Computed values

Task: estimate the DFT-r2SCAN result for Ni2PtFeSi5 in Imm2 (remark: doubtful).
Answer: largest atomic spin magnetic moment 1.786 μB

In experiments on MnCO3 (R-3c), the ordered moment is 5 μB (calcite, for Mn).
Q: What does DFT-r2SCAN give for rhodochrosite (MnCO3) in R-3c?
A: The largest atomic spin magnetic moment is 4.563 μB.

Experiment gives FeBa2F6 (I4/mmm) an ordered moment of 3.46 μB (for Fe, 4.2 K).
Task: estimate the DFT-r2SCAN result for FeBa2F6 in I4/mmm (in the ferromagnetic phase).
Answer: largest atomic spin magnetic moment 3.689 μB

Q: What does mBEEF give for Ba2FeTaO6 in P4/mmm (P4/mmm order with 67% unlike pairs) (remark: not the ground state)?
A: The largest atomic spin magnetic moment is 4.145 μB.